Computed values

VInCd<sub>2</sub>As<sub>4</sub> (I-4), biaxially strained by -0.75% in the (001) plane / r²SCAN / energy relative to the unstrained structure: 0.548 meV per atom / direction-averaged in-plane stress σ<sub>ip</sub> (positive for tension): -0.439 GPa
Hg<sub>4</sub>BeSe<sub>5</sub> (I-4), biaxially strained by -1.6% in the (100) plane / PBEsol / energy relative to the unstrained structure: 2.533 meV per atom / direction-averaged in-plane stress σ<sub>ip</sub> (positive for tension): -0.984 GPa
Ca<sub>3</sub>GeO (Imma), [100] axis strained uniaxially by +2% / PET-OMat-S+D3(BJ) (machine-learned potential) / energy relative to the unstrained structure: 3.013 meV per atom / uniaxial stress (+ tensile, − compressive): 2.327 GPa
cesium silver bismuth bromide (Cs<sub>2</sub>AgBiBr<sub>6</sub>) (Fm-3m), biaxially strained by +1% in the (111) plane / CHGNet 0.3.0 (machine-learned potential) / energy relative to the unstrained structure: 0.321 meV per atom / direction-averaged in-plane stress σ<sub>ip</sub> (positive for tension): 0.138 GPa